Computed values

We ran PBE0@PBE on In2GeSiO7 [Cm, no. 8] and found that its calculated band gap is 4.97 eV.
When SiO2 (amorphous) is measured, the ionisation energy is 9.4 eV. We ran HSE06@PBE on α-quartz silica(0001) [P3121, no. 152] (9.2 Å thick film) and found that its VBM depth below vacuum is 9.77 eV.
We ran r2SCAN meta-GGA on Sb substituting for Ge (site 2 of 4) in Ge4Si3C [Pm, no. 6] (x_Sb = 25%) and found that its D(E) averaged from about 0.4 eV below to about 0.4 eV above EF is 0.208 states/eV per atom.
When an ultrathin sheet of PbSnI6 [R3, no. 146] (1 layer thick) is calculated with PET-OMAD-S+D3(BJ) (machine-learned potential), the cleavage energy Ecl is 0.39 J/m2.
We ran PET-OMat-S (machine-learned potential) on GeSi11 [P-4m2, no. 115] and found that its shear modulus (VRH average) is 59.08 GPa, its polycrystalline Young's modulus (Hill) is 143.8 GPa, its elastic stiffness c11 is 172.7 GPa, its elastic stiffness c12 is 27.54 GPa, its elastic stiffness c13 is 54.33 GPa and its elastic stiffness c33 is 144.0 GPa.
When Cd4SeTe3(010) [Cm, no. 8] (4.6 Å thick film) is calculated with GGA-PBE, the mean NN distance is 2.702 angstrom, the geometric slab thickness excluding atomic radii is 3.140 angstrom and the minimum distance between any two atoms is 2.605 angstrom.
In experiments on SnSe2 (P-3m1), the band gap is 1.0 eV (n-type). We ran HSE06 hybrid DFT on an ultrathin sheet of CdI2-type tin diselenide (5 monolayers) and found that its calculated band gap is 1.13 eV.
When NbMoAs2(100) [Imm2, no. 44] (6.7 Å thick film) is calculated with r2SCAN meta-GGA, the D(E) averaged from about 0.2 eV below to about 0.2 eV above EF is 0.815 states/eV per atom.
When SnSiC2(110) [I-42d, no. 122] (6.7 Å thick film) is calculated with GGA-PBE, the EA is 4.47 eV.
We ran GGA-PBEsol on Cs2FI [P4/mbm, no. 127] and found that its elastic stiffness c13 is 6.45 GPa, its elastic stiffness c33 is 36.50 GPa, its elastic stiffness c44 is 5.78 GPa, its Poisson's ratio νH in the Hill approximation is 0.289, its speed of sound (longitudinal, polycrystalline) is 2.192 km s⁻¹ and its transverse acoustic velocity vT in polycrystalline form is 1.194 km s⁻¹.
When ZnTe (zincblende, F-43m) is measured, the density is 5.7 g/cm³. When zinc telluride (ZnTe) [P6422, no. 181] is calculated with GGA-PBEsol, the unit-cell edge length a is 4.263 angstrom, the cell length c is 9.559 angstrom, the crystallographic density Dx is 6.390 g/cm3, the mean NN distance is 2.661 angstrom and the minimum distance between any two atoms is 2.661 angstrom.
When TiVO4(010) [Pmn21, no. 31] (7.4 Å thick film) is calculated with MACE-MPA-0+D3(BJ) (machine-learned potential), the surface energy is 0.87 J/m2.
When the (110) surface of L10 TiGa [P4/mmm] (21.6 Å film) is calculated with GGA-PBEsol, the D(E) averaged from about 0.2 eV below to about 0.2 eV above EF is 0.815 states/eV per atom.
We ran rev-vdW-DF2 on the (100) surface of Ti2SeS [Imm2] (6.6 Å film) and found that its EA is 4.01 eV.
We ran r2SCAN meta-GGA on PtPdSi2(010) [Pmn21, no. 31] (5.6 Å thick film) and found that its D(E) averaged from about 0.2 eV below to about 0.2 eV above EF is 0.529 states/eV per atom.
When Al substituting for C in dolomite-type MgCdC2O6 (substituted fraction x = 1/8) is calculated with GGA-PBE, the net spin magnetic moment per cell is 0.999 μB and the largest on-site spin moment is 0.203 μB.
We ran PW91 on Zn substituting for In in InCu3O2 [R-3m] (1 in 4) (remark: doubtful: it includes the strain energy of another functional's geometry) and found that its ΔE_sub is 0.32 eV.
We ran GGA-PBE on HfTiSi4(010) [Amm2, no. 38] (3.6 Å thick film) and found that its vacuum work function is 4.53 eV.
When an ultrathin sheet of arsenic(III) sulfide (As2S3) [P21/c, no. 14] (2 monolayers) is calculated with DFT-LDA, the VBM depth below vacuum is 5.89 eV.
We ran DFT-LDA on Mg5Zn3Se6Te2 [P1] and found that its V/N is 25.5 A^3/atom.
We ran MACE-MPA-0 (machine-learned potential) on RhPd2 [P-3m1, no. 164] and found that its V/N is 15.0 A^3/atom.
We ran GGA-PBEsol on CoAuPb4(100) [I422, no. 97] (10.3 Å thick film) (remark: doubtful: it includes the strain energy of another functional's geometry) and found that its surface energy is 0.50 J/m2.
When h-tungsten(VI) oxide(11-20) [P6/mmm, no. 191] (8.7 Å thick film) is calculated with r2SCAN meta-GGA, the mean NN distance is 1.906 angstrom, the geometric slab thickness excluding atomic radii is 6.893 angstrom and the minimum distance between any two atoms is 1.844 angstrom.
We ran HSE06 hybrid DFT on an ultrathin sheet of SnSSe [P3m1, no. 156] (2 monolayers) and found that its calculated min. direct gap is 2.022 eV.
When neutral In on the Ga site (site 1 of 3) in InGa3SeS3 [P3m1, no. 156] (relative to the pure elements, supercell of 32 atoms) is calculated with PBE+D3(BJ)-ATM+SOC, the E_form is 0.31 eV.
When P substituting for N (site 2 of 2) in Ta5NbN3 [Cm] (1 in 9) is calculated with AM05 (remark: doubtful: it includes the strain energy of another functional's geometry), the ΔE_sub is 3.97 eV.
When Zn substituting for Ga (site 1 of 3) in Ga3AlO6 [R3, no. 146] (substituted fraction x = 1/12) is calculated with r2SCAN meta-GGA, the unit-cell edge length a is 4.937 angstrom, the cell length c is 13.34 angstrom, the average distance from the dopant site to its 6 nearest neighbors is 2.054 angstrom and the volume change per atom is 0.416 %.
We ran DFT-LDA on the (100) surface of Au3In [Pmmn] (9.4 Å film) and found that its surface energy is 0.98 J/m2.
We ran GGA-PBEsol on a neutral Hf vacancy (site 2 of 3) in Hf3ZrMoWN6 [R3, no. 146] (cell size N_atoms = 48) and found that its D(E) averaged from about 0.4 eV below to about 0.4 eV above EF is 0.415 states/eV per atom.
When As substituting for Si in α-molybdenum disilicide (substituted fraction x = 1/18) is calculated with GGA-PBE, the D(E) averaged from about 0.4 eV below to about 0.4 eV above EF is 0.168 states/eV per atom.
When a sheet of WMo2S6 [Cm] (1 layer) is calculated with PBE+D3(BJ), the cleavage energy Ecl is 0.53 J/m2.
When a sheet of 1T-CrTe2 [P-3m1] (2 layers) is calculated with rVV10, the net magnetization is 0.83 μB/atom.